DFT results

PET-OMat-S (machine-learned potential) run on Sn3Pb2S2Se3 (Imm2) finished: formation energy = -0.48 eV/atom
LDA run on MgCd2ZnO4 (R3m) finished: formation energy = -1.59 eV/atom
PET-MAD-S 1.6 (machine-learned potential) run on CuAl3 (No. 11) finished: formation energy = -0.07 eV/atom
r²SCAN run on TiRu3C2N2 (I4/mmm) finished: formation energy = 0.19 eV/atom
mBEEF run on Sr3Ca2Bi2O2 (P-4m2) finished: formation energy = -1.85 eV/atom
AM05 run on Sc3Zn2Ga (No. 164) (remark: doubtful: it includes the strain energy of another functional's geometry) finished: formation energy = -0.47 eV/atom
r²SCAN run on Ba3CoO6 (No. 12) finished: formation energy = -2.03 eV/atom
GGA-PBEsol run on Ti2RhAl8 (No. 123) finished: formation energy = -0.48 eV/atom
SevenNet-0 (machine-learned potential) run on Zr2FeGe (No. 11) finished: formation energy = -0.55 eV/atom
revTPSS run on ZnHg3S4 (I-42m) (remark: doubtful: it includes the strain energy of another functional's geometry) finished: formation energy = -0.23 eV/atom
r²SCAN run on CoFBr (P21/m) (remark: doubtful: it includes the strain energy of another functional's geometry) finished: formation energy = -1.45 eV/atom
r2SCAN-L run on Nb2AuC (No. 166) finished: formation energy = -0.45 eV/atom
PET-OMat-S (machine-learned potential) run on Co4Ni (No. 71) finished: formation energy = 0.01 eV/atom
r2SCAN+rVV10 run on Ca3In2Ge (Cmmm) finished: formation energy = -0.61 eV/atom
GGA-PBEsol run on Y2LuRu2In (I4/mmm) finished: formation energy = -0.41 eV/atom
PET-MAD-S 1.6 (machine-learned potential) run on LuNbS4 (P2/c) finished: formation energy = -1.52 eV/atom
PET-MAD-S 1.6 (machine-learned potential) run on Cs3RbCu2P2 (No. 6) finished: formation energy = -0.39 eV/atom
r²SCAN run on Ba3Sc4O9 (R-3) finished: formation energy = -3.53 eV/atom
r2SCAN+D3(BJ) run on La2Pt4Zn3Ag (No. 21) finished: formation energy = -0.80 eV/atom
r²SCAN run on Ti6InBi (No. 187) finished: formation energy = -0.17 eV/atom
r²SCAN run on La2NiZn (No. 38) finished: formation energy = -0.26 eV/atom
HSE run on NaAgO2 (No. 15) finished: formation energy = -0.51 eV/atom
WC run on RbIrS2 (No. 166) finished: formation energy = -0.75 eV/atom
HSE run on SiGe7 (P-4m2) finished: formation energy = 0.01 eV/atom
HSE run on Pb4HgSTe4 (No. 160) (remark: doubtful: it includes the strain energy of another functional's geometry) finished: formation energy = -0.37 eV/atom
optB86b-vdW run on RuPt2CuAl2 (P-4m2) finished: formation energy = -0.22 eV/atom
LDA run on TiAl5 (R-3c) finished: formation energy = -0.22 eV/atom
HSE run on LaZn2Sb (No. 123) finished: formation energy = -0.51 eV/atom
optB88-vdW run on AsSeCl (C2/m) finished: formation energy = -0.47 eV/atom
AM05 run on CsC4N3 (No. 2) finished: formation energy = 0.18 eV/atom
LDA run on LiPd2Cu9 (No. 164) (remark: doubtful: it includes the strain energy of another functional's geometry) finished: formation energy = -0.08 eV/atom
HSE run on Hf2GeN (No. 194) finished: formation energy = -1.13 eV/atom